DFT results

Co2BeSi in Fm-3m, (110) surface by r2SCAN meta-GGA => γ_surf 2.46 J m⁻²